First-principles data

| Formula | Symmetry | System | Theory | First inflection of the S K edge with a whole hole [eV] | First peak of the S K edge with a whole hole [eV] | Cross-section at the first peak of the S K edge with a whole hole [Mb] | Tallest peak of the S K edge with a whole hole [eV] |
|---|---|---|---|---|---|---|---|
| Nb1 S2 Se1 | P21/m, monoclinic | element: S, hole: whole | r2SCAN, with a whole hole | 2469.9 | 2471.8 | 0.169 | 2471.8 |